Computed values

| crystal | case | functional | bond length C-H [Å] | bond length C-O [Å] | bond length C-C [Å] | height above the adsorbate-free surface's top heavy atom [Å] |
|---|---|---|---|---|---|---|
| (101)-oriented α-cristobalite SiO$_{2}$ with a single-silanol surface concentration of 4.9 × 10¹⁴ cm⁻² | C atom (bonded to 2 H, O and C; one of 4 alike) of intact adsorbed Zr(OEt)4, surface coverage 0.61 nm⁻² | r²SCAN+rVV10 | 1.10 | 1.40 | 1.52 | 4.1 |